crystal  symmetry  system  method  result
CoNi3B2  Fmm2  -  r²SCAN  N(E) within ~0.4 eV of E_F 0.674 states/eV per atom; spin polarization around the Fermi energy -26.71 %; highest spin moment of any atom 1.235 Bohr magnetons
In8Te3Se2S3  #8  -  optB88-vdW  N(E) within ~0.4 eV of E_F 0.401 states/eV per atom
Pt4Si  #129  -  r²SCAN  N(E) within ~0.4 eV of E_F 0.563 states/eV per atom
Ni5ZnP  #123  C substituting for P, 1 in 4  r2SCAN+SOC  N(E) within ~0.4 eV of E_F 0.920 states/eV per atom
chromium gallium carbide MAX phase  -  -  r2SCAN+rVV10  N(E) within ~0.4 eV of E_F 0.804 states/eV per atom
LaIrAl  #62  neutral Al vacancy defect, 24-atom cell  rev-vdW-DF2  N(E) within ~0.4 eV of E_F 0.623 states/eV per atom
Y2BiO2  #139  Sn substituting for Bi, 1 in 5  HSE  N(E) within ~0.4 eV of E_F 0.130 states/eV per atom
Ge5Te6  #12  Sb substituting for Ge (site 2 of 3), 1 in 15  OFR2  N(E) within ~0.4 eV of E_F 0.446 states/eV per atom
W5Ge4Si6  #107  Mo substituting for W (next to 4 Ge and 6 Si), 20% Mo  r²SCAN  N(E) within ~0.4 eV of E_F 0.145 states/eV per atom
Hf3ZrSb2As2  #156  neutral Sb vacancy defect (next to 6 Hf), 32-atom cell  HSE  N(E) within ~0.4 eV of E_F 0.318 states/eV per atom
A15 Nb3Pt  -  W substituting for Nb, 1 in 24  MS-PBEl  N(E) within ~0.4 eV of E_F 1.064 states/eV per atom
Zr3CoSi2  #62  -  r²SCAN  N(E) within ~0.4 eV of E_F 0.648 states/eV per atom